First-principles data

Crystal; Space group; Theory; Result
tetragonal CdIn₄S₄Se₄Zn; P4̄, no. 81; r2SCAN+rVV10; "mass density 4.90 g cm⁻³; decomposition energy (negative if stable) 31 meV/atom; cohesive energy E_c 3.37 eV atom⁻¹"
hexagonal Ni₃In intermetallic; P6₃/mmc, no. 194; r2SCAN+rVV10; "mass density 9.64 g cm⁻³; cohesive energy E_c 4.41 eV atom⁻¹; Fermi-level density of states 0.657 per eV per atom"
NaMg2GaTe4; Pmn21; r2SCAN+rVV10; "mass density 4.01 g cm⁻³; decomposition energy (negative if stable) 29 meV/atom; cohesive energy E_c 3.07 eV atom⁻¹"
cubic Na₃SrNb₄O₁₂ (sodium strontium niobium oxide); Im3̄, no. 204; r²SCAN; mass density 4.95 g cm⁻³
hexagonal GaAlTe₂ (gallium aluminum telluride); P6̄m2, no. 187; optB86b-vdW; mass density 4.73 g cm⁻³
monoclinic AsCd₃Cu₈GdGe₄Se₁₁Te₄; Pm, no. 6; r2SCAN+rVV10; "mass density 5.93 g cm⁻³; decomposition energy (negative if stable) 76 meV/atom; cohesive energy E_c 3.51 eV atom⁻¹"
tetragonal AsIZn₂; I4̄2d, no. 122; r²SCAN; "mass density 5.05 g cm⁻³; decomposition energy (negative if stable) -3 meV/atom; cohesive energy E_c 2.17 eV atom⁻¹"
triclinic Cu₃H₂O₁₂Si₄; P1̄, no. 2; r2SCAN+U+rVV10; "mass density 3.70 g cm⁻³; decomposition energy (negative if stable) 16 meV/atom"